When VMnP2 [P-3m1] is calculated with GGA-PBEsol, the average DOS within approximately ±0.2 eV of the Fermi level is 0.733 states/eV per atom, the Fermi-surface average of v_F is 2.501 10⁵ m/s, the spin polarisation near the Fermi level is 9.78 % and the largest atomic spin magnetic moment is 1.389 μ_B.
As measured, AlCo (Pm-3m) has a Young's modulus of 300 GPa. We ran GGA-PBEsol on B2 AlCo [Pm-3m] and found that its average DOS within approximately ±0.2 eV of the Fermi level is 0.406 states/eV per atom, its G_H is 118.9 GPa, its polycrystalline Young's modulus (Hill) is 296.3 GPa, its stiffness matrix element C12 is 139.7 GPa, its stiffness matrix element C44 is 152.4 GPa and its ν (Hill average) is 0.246.
We ran GGA-PBEsol on Zn4ZrSrSb4 [P2/m] (+3% biaxial strain in the (001) plane, other dimensions held) and found that its average DOS within approximately ±0.2 eV of the Fermi level is 0.510 states/eV per atom.
We ran GGA-PBEsol on HfTaVC3 [P3m1] (on the lattice of VTaNbC3) and found that its average DOS within approximately ±0.2 eV of the Fermi level is 0.276 states/eV per atom, its direction-averaged ω_p is 4.008 eV, its intraband plasma frequency ω_p (E ∥ ab) is 4.119 eV, its c-axis Drude plasma frequency is 3.778 eV, its mean ρ_0 × λ over crystal directions is 15.56 10⁻¹⁶ Ω m² and its ρλ figure of merit for basal-plane transport is 14.60 10⁻¹⁶ Ω m².